| Compound | Symmetry | Theory | Result |
|---|---|---|---|
| CsNaThTe3 | P21/m, No. 11 | r2SCAN+rVV10 | mean Bader charge (Cs) 0.79 e; mean Bader charge (Na) 0.80 e; mean Bader charge (Th) 2.05 e; mean Bader charge (Te) -1.21 e |
| tungsten nitride trichloride (WNCl3) | P-1, No. 2 | r2SCAN+rVV10 | mean Bader charge (W) 2.52 e; mean Bader charge (N) -1.06 e; mean Bader charge (Cl) -0.48 e |
| YW2Si2 | I4/mmm | DFT-r2SCAN | mean Bader charge (Y) 1.67 e; mean Bader charge (W) 0.09 e; mean Bader charge (Si) -0.93 e |
| NaGdOSe | I-4m2 | DFT-r2SCAN | mean Bader charge (Na) 0.84 e; mean Bader charge (Gd) 2.04 e; mean Bader charge (O) -1.39 e; mean Bader charge (Se) -1.49 e |
| Y4Ni2Pd | I-42d | DFT-r2SCAN | mean Bader charge (Y) 1.49 e; mean Bader charge (Ni) -1.98 e; mean Bader charge (Pd) -2.01 e |
| 4H-BaCrO3 | P63/mmc | r2SCAN+U | mean Bader charge (Ba) 1.61 e; mean Bader charge (Cr) 2.00 e; mean Bader charge (O) -1.20 e |
| NiGeAsO6 | P-31c, No. 163 | r2SCAN+U | mean Bader charge (Ni) 1.49 e; mean Bader charge (Ge) 2.55 e; mean Bader charge (As) 2.89 e; mean Bader charge (O) -1.15 e |
| TiPd5Cu2 | I4/mmm, No. 139 | DFT-r2SCAN | mean Bader charge (Ti) 1.60 e; mean Bader charge (Pd) -0.40 e; mean Bader charge (Cu) 0.21 e |
| Gd6PuO12 | R-3, No. 148 | r2SCAN+U | mean Bader charge (Gd) 2.15 e; mean Bader charge (Pu) 2.66 e; mean Bader charge (O) -1.30 e |
| Sr2HoReO6 | Fm-3m, No. 225 | DFT-r2SCAN | mean Bader charge (Sr) 1.64 e; mean Bader charge (Ho) 2.13 e; mean Bader charge (Re) 2.60 e; mean Bader charge (O) -1.34 e |
| Ag2Ni2RhO6 | C2/m, No. 12 | r2SCAN+U | mean Bader charge (Ag) 0.64 e; mean Bader charge (Ni) 1.43 e; mean Bader charge (Rh) 1.60 e; mean Bader charge (O) -0.96 e |
| Sr2Ir2Ga | C2/c, No. 15 | DFT-r2SCAN | mean Bader charge (Sr) 1.31 e; mean Bader charge (Ir) -1.39 e; mean Bader charge (Ga) 0.16 e |
| BaCa5As4 | C2/m | r2SCAN+rVV10 | mean Bader charge (Ba) 1.27 e; mean Bader charge (Ca) 1.40 e; mean Bader charge (As) -2.07 e |
| Cs2RbSiF7 | Cmmm | DFT-r2SCAN | mean Bader charge (Cs) 0.93 e; mean Bader charge (Rb) 0.92 e; mean Bader charge (Si) 3.41 e; mean Bader charge (F) -0.88 e |
| Nb3PSe3 | P63/m, No. 176 | DFT-r2SCAN | mean Bader charge (Nb) 1.33 e; mean Bader charge (P) -1.37 e; mean Bader charge (Se) -0.87 e |
| La3AuC | P21/m, No. 11 | DFT-r2SCAN | mean Bader charge (La) 1.22 e; mean Bader charge (Au) -1.65 e; mean Bader charge (C) -1.99 e |